First-principles data

According to PBEsol, Ba2ZrMoO6 in Fm-3m (-1.2% strain applied along the [111] axis) has a lattice constant a of 8.197 Å, a density of 6.729 g/cm³, a mean distance to the nearest neighbour of 2.184 Å, a shortest distance from Zr to its first shell of neighbours of 2.100 Å, a longest distance from Zr to its first shell of neighbours of 2.100 Å and a mean transverse strain of 0.365 %.
According to PBE+D3(BJ), WSSe in P3m1 (-1.5% strain applied along the [11-20] axis) has a lattice constant a of 3.210 Å, a lattice constant c of 24.97 Å, a density of 8.867 g/cm³, a mean distance to the nearest neighbour of 2.455 Å, a shortest distance from W to its first shell of neighbours of 2.404 Å and a longest distance from W to its first shell of neighbours of 2.536 Å.
At the r2SCAN level, SnWO5 in Pmn21 (under an applied pressure of 3 GPa) shows a lattice constant a of 3.786 Å, a lattice constant b of 3.853 Å, a lattice constant c of 13.28 Å, a density of 6.561 g/cm³, a mean distance to the nearest neighbour of 1.876 Å and a shortest distance from Sn to its first shell of neighbours of 1.925 Å.
According to r2SCAN, LiNbS3 in R3c has a lattice constant a of 6.299 Å, a lattice constant c of 17.05 Å, a density of 3.334 g/cm³ and a mean distance to the nearest neighbour of 2.349 Å.